Within LAK on r2SCAN geometries, an O atom (bonded to 4 In; 3.19 Å from the defect) at interstitial H (charge +1; as a hydroxyl; nearest metals In at 2.6 Å, In at 2.6 Å, In at 2.7 Å, Ga at 2.8 Å and In at 3.0 Å) in amorphous In-Ga-Zn oxide (In:Ga:Zn = 4:2:3) (remark: such values missed their lab check; a learned potential made the glass) is found to have a ¹⁷O quadrupole coupling C_Q (eQV_zz/h) of 2.65 MHz.

Within PBEsol ΔSCF on r2SCAN+rVV10 geometries, a surface Al atom (bonded to 5 O, and to F of the adsorbate; 0.9 Å below the adsorbate-free surface's top heavy atom) beside reacted PF5 (split into F4HOP (with OH from the slab, with no bond to the surface) and F (on Al)) on surface-hydroxylated (0001) α-Al$_{2}$O$_{3}$ (areal density of bridging OH = 15.3 nm⁻²) (0.73 nm⁻² coverage) (remark: its lab check passed, but had no case like this; its calibration, in a metal, may not carry over; other products may be lower) is found to have an Al 2p3/2 core-level binding energy (CLBE, from the surface's pre-adsorption vacuum level, aligned to one measured peak) of 77.42 eV.